Computed values

C20H17N3O3 (No. 1), at 1.5 gigapascals
functional: HSE06+D3(BJ)
remark: doubtful: the cell isn't fully relaxed
calculated band gap: 4.14 eV

germanium diselenide (No. 122), at 4 gigapascals
functional: PBEsol+D3(BJ)-ATM
calculated band gap: 0.35 eV
observed: GeSe2 (amorphous) at ambient pressure: optical gap = 2.18 eV (298 K, Tauc gap)